Mn-doped Ge (Fd-3m, 6.8×10²⁰ cm⁻³, 1.56 at.% substitutional Mn), neutral dopants in a periodic supercell, undoped r2SCAN lattice parameters, without SOC, CBM taken at L | r²SCAN (remark: not checked against measurements; its carriers are neither clearly free nor bound; the valence band edge is ill-defined) | shift due to doping of the lowest-energy majority-spin level arising from the splitting of the valence band maximum (VBM) -0.504 eV | majority-spin spectral weight of the lowest VBM sublevel 34 % | doping-induced shift of the second-lowest level of the split valence band edge (majority spin) 0.451 eV | spectral weight of the second-lowest majority-spin level derived from the valence-band edge 59 %
sapphire (Al2O3), La-Si pair (La_{Al}–Si_{Al}), lowest-energy structure taken separately for each charge | HSE06 (remark: the pair may not be bound; not checked against measurements) | defect relaxation volume in charge state +2 at E_F = E_VBM 15.9 Å3 | defect relaxation volume in charge state +2 at E_F = E_CBM 32.4 Å3
Nb(110) slab, initially bare, with O surface coverage of 19.6 atoms per square nanometre, reaction 1/2 O2(g) → O(surface), cell area 0.92 nm² | rev-vdW-DF2//r2SCAN+rVV10 (remark: r2SCAN+rVV10 missed its lab check; a rebuilt layer, which a real surface needn't reach) | coverage-averaged reaction energy, 0 → this coverage -4.59 eV | average reaction energy from 13.0 per nm² to this coverage -4.65 eV
entrance-channel complex of the gas-phase Ta(CH3)3Cl2 + CH3SH → Ta(CH3S)(CH3)2Cl2 + CH4 protolysis, multiplicity: singlet | ωB97M-V//ωB97X-D3(BJ) (remark: not checked against measurements) | enthalpy change from the free reactants at 298 K -24.2 kJ mol⁻¹
interstitial-type O defect near the boundary of non-crystalline HfO2 on non-crystalline InGa3Zn2O8, 6.3 Å into the amorphous InGa3Zn2O8 from interface 1, bonded to 1 Ga + 1 O at charge +1, bonded to 1 Ga + 1 In + 2 Zn at charge -2, Fermi level at the VBM of amorphous InGa3Zn2O8, against O2 molecules | HISS (remark: one site in one model; not converged with the cell's size; not checked against measurements) | defect formation energy in charge state -2 6.10 eV
a-InZnO (In:Zn = 5:1), O atom (bonded to 4 In at 2.18 to 2.29 Å), defect-free, melt-quenched sample 5 | HSE06 on r2SCAN geometries (remark: such values missed their lab check; a learned potential made the glass; the sign means little, as η is near 1) | C_Q(¹⁷O) 2.25 MHz
rhombohedral BaTiO3, Sb incorporated on the Ba sublattice (Sb_{Ba}) | r2SCAN with HSE06 band edges (remark: the host's gap is unsure) | (+3/+1) transition level above the valence band 0.92 eV | (+3/+1) transition level below the conduction band 3.04 eV
the first intermediate in the aqueous cleavage of the Si-N bond of Si(CH3)(NH2)2-NHSiH3 (a cluster model of SiCN) by HF with HCl, 3 further explicit waters, etchant at 1 mol/L, its parts already together, associative path; at this point: adduct | ωB97M-V/SMD//B3LYP-D4 | Si-N WBO (bond to leaving group) 0.83 | IAO charge on the central Si atom 1.73 e | q_IAO(leaving N) -1.16 e | Wiberg bond index of the newly formed Si–F bond 0.47
bixbyite In2O3, Ga-Si pair (Ga_{In}–Si_{In}), charge +1, C1 symmetry, local vibrational mode: the highest of 4 found about its light atoms, mainly a stretch of O-Si | r²SCAN (remark: its lab check passed, but had no case like this) | isotopic shift Δν in the harmonic approximation (³⁰Si relative to ²⁸Si at the Si atom of the defect) -7.1 1/cm | ¹⁶O → ¹⁸O isotope shift of the harmonic frequency for an O atom 1.67 Å from the defect Si atom -29.9 1/cm
gaseous GaH2(NHMe), name: dihydrido(methylamido)gallium | binary-encounter-Bethe (BEB) theory on G0W0 levels//ωB97X-D3(BJ) (remark: not checked against measurements) | Maxwellian-averaged ionization rate coefficient at an electron temperature of 2 eV 2.9e-16 m³/s | Maxwellian-averaged ionization rate coefficient at an electron temperature of 3 eV 2.2e-15 m³/s | Maxwellian-averaged ionization rate coefficient at an electron temperature of 5 eV 1.4e-14 m³/s | Maxwellian-averaged ionization rate coefficient at an electron temperature of 10 eV 6.8e-14 m³/s
adsorbate-free wurtzite-type ZnO(10-10), etch step *OH + *OH → *O + H2O(g) (H2O forming from OH and a neighbouring OH; once the site has reacted with 2 HF), in-plane cell area of 1.34 nm² | rev-vdW-DF2//r2SCAN+rVV10 (remark: not checked against measurements; the initial surface may have a lower form) | energy of reaction to form the isolated products 2.09 eV | reaction energy to the pre-desorption adsorbed state 0.49 eV
Ga substituting for Hf near the a-HfO2/a-InGaZn4O7 interface, a-HfO2 side, 2.1 Å from interface 2, site with 8 O nearest neighbors | HSE06 (remark: one site in one model) | net magnetic moment (spin only) in charge state +1 0.00 Bohr magnetons | minimum bond length at the Ga atom (Ga–O bond), charge state +1 1.927 Å | partial charge of the gallium atom from intrinsic atomic orbitals, charge state +1 0.98 e